{"compound": "Cd5S3SeTe", "space_group": "Imm2, orthorhombic", "method": "DFT-PBEsol", "lowest optical-branch frequency at the BZ center (negative for an imaginary mode) [cm-1]": 29.33, "κ_l,avg (300 K) [W/(m·K)]": 4.264, "orientation-averaged phonon thermal conductivity at 300 K for isotopically pure material [W/(m·K)]": 4.335}
{"compound": "GaPSe2Te2", "space_group": "P1, triclinic", "method": "DFT-PBEsol", "lowest optical-branch frequency at the BZ center (negative for an imaginary mode) [cm-1]": 48.84}
{"compound": "La2AgP2O", "space_group": "C2/m", "method": "DFT-PBEsol", "lowest optical-branch frequency at the BZ center (negative for an imaginary mode) [cm-1]": 51.59}
{"compound": "Ca3SeC3", "space_group": "P-6m2", "method": "rev-vdW-DF2", "lowest optical-branch frequency at the BZ center (negative for an imaginary mode) [cm-1]": 74.83}
{"compound": "AgCaIS", "space_group": "R-3m, rhombohedral", "method": "DFT (LDA)", "lowest optical-branch frequency at the BZ center (negative for an imaginary mode) [cm-1]": 33.03}
{"compound": "Ga6Se5S", "space_group": "P3m1", "method": "DFT (LDA)", "lowest optical-branch frequency at the BZ center (negative for an imaginary mode) [cm-1]": 17.80}
{"compound": "AgAsSc2Se2", "space_group": "I-4m2, tetragonal", "system": "+3% axial strain in the [100] direction", "method": "DFT (r2SCAN)", "lowest optical-branch frequency at the BZ center (negative for an imaginary mode) [cm-1]": 29.94, "average ε_∞": 6.937, "mean long-wavelength refractive index": 2.634}
{"compound": "BaSr2ZnSi2O8", "space_group": "P-3m1", "system": "-1.5% biaxial strain in the (11-20) plane", "method": "DFT-PBEsol", "lowest optical-branch frequency at the BZ center (negative for an imaginary mode) [cm-1]": -45.13, "average ε_∞": 3.572, "mean long-wavelength refractive index": 1.890}
{"compound": "Ba2Cl2FH", "space_group": "P-4m2, tetragonal", "system": "in the Sr2HFCl2 lattice", "method": "DFT-PBEsol", "lowest optical-branch frequency at the BZ center (negative for an imaginary mode) [cm-1]": 86.56, "average ε_∞": 3.812, "mean long-wavelength refractive index": 1.952, "birefringence n_∥ − n_⊥ relative to the optic axis": 0.005}
{"compound": "TiCr3Al2", "space_group": "P4/mmm", "method": "DFT (r2SCAN)", "remark": "doubtful", "lowest optical-branch frequency at the BZ center (negative for an imaginary mode) [cm-1]": 164.6}
{"compound": "Hf6In3Nb2V", "space_group": "Cmmm, orthorhombic", "method": "PET-OMat-S (machine-learned potential)", "lowest optical-branch frequency at the BZ center (negative for an imaginary mode) [cm-1]": 45.58}
{"compound": "I6SnSr2", "space_group": "C2/m, monoclinic", "system": "+1.5% biaxial strain parallel to (001)", "method": "r2SCAN+D3(BJ)", "lowest optical-branch frequency at the BZ center (negative for an imaginary mode) [cm-1]": 18.61}